DFT results

gas-phase silylation Ti(N(CH3)2)2Cl2 + SiH4 → Ti(N(CH3)2)(SiH3)Cl2 + HN(CH3)2 by CCSD(T)//ωB97X-D3(BJ) (remark: not checked against measurements) => enthalpy change from reactants to products at 298 K 121.9 kJ/mol
amorphous InGaZnO₄ generated with a cooling rate of 270 K/ps, O atom (bonded to 3 Ga at 1.85 to 1.90 Å), no defects, quench #6 by r²SCAN with semicore states (remark: such values missed their lab check; a learned potential made the glass) => NQCC C_Q for ¹⁷O 5.55 MHz
the gas-phase dissociation OsBr2 → OsBr + Br by CCSD(T)//ωB97X-D3(BJ) (remark: not checked against measurements; includes a large, rough spin-orbit shift) => bond dissociation energy at 0 K 3.56 eV
bare Ir(111) surface, C atom (bonded to H, 2 C and Ru, and to Ir of the surface) of intact adsorbed Ru(EtCp)2, surface concentration Γ = 0.98 nm⁻² by r²SCAN ΔSCF on r²SCAN+rVV10 geometries (remark: its lab check passed, but had no case like this; partly dissociated, with a bond stretched by over 18%; at best metastable, as a reacted form is lower) => C 1s binding energy (referenced to the Fermi level, calibrated to one measured line) 285.04 eV
cubic PdAsSe (P2₁3, no. 198), r2SCAN lattice parameters and atomic positions by PBEsol + Boltzmann transport with a constant mean free path (remark: not checked against measurements) => transverse orbital magnetoresistance ratio averaged over three axes for field times mean free path of 100 T nm 1.5 %, transverse orbital magnetoresistance ratio averaged over three axes for field times mean free path of 1000 T nm 43 %, longitudinal orbital MR ratio [ρ(B) − ρ(0)]/ρ(0) at Bℓ = 100 T nm, three-axis mean 0.58 %, longitudinal orbital MR ratio [ρ(B) − ρ(0)]/ρ(0) at Bℓ = 1000 T nm, three-axis mean 13 %
bare Co(0001) surface, surface Co atom (bonded to 9 Co, and to Mo of the adsorbate; 0.1 Å below the adsorbate-free surface's top heavy atom) beside the adsorbed product of the step MoO2Cl* → MoO2* + Cl* (earlier: MoO2Cl2 dissociates at its bond to Cl), surface concentration Γ = 1.19 nm⁻² by r²SCAN on r²SCAN+rVV10 geometries (remark: the product may have lower forms) => ground-state Bader charge of Co -0.22 e, atoms-in-molecules (AIM) charge on Co with the core vacancy present and its charge counted -0.29 e, ground-state local spin moment of Co 1.57 μ_B, spin moment on the cobalt atom in the core-hole final state 0.35 μ_B
180° polarization domain wall on (213̄0) in wurtzite-structure AlP, IDB* wall with one kink per 2.5 unit cells, moving by kink propagation, +3% biaxial strain in the basal plane by DFT-PBEsol (remark: not checked against measurements) => wall energy 178.3 mJ/m², Ea for one-step motion of the whole domain wall, per unit area 127.9 mJ/m², polarisation change across the domain wall 172.6 μC/cm²
CH2CH2OH adsorbed on Mo(110) precovered with 2.7 CH2CHCH2 per nm², 1.12 nm² cell by rev-vdW-DF2 => shortest C–Mo bond length between adsorbate and surface 2.40 Å, shortest O–Mo bond length between adsorbate and surface 2.23 Å, longest C-H bond length in the adsorbate 1.13 Å, d(C–C) in the adsorbate 1.51 Å, C–O bond distance in the adsorbate 1.47 Å, O–H bond distance in the adsorbate 0.98 Å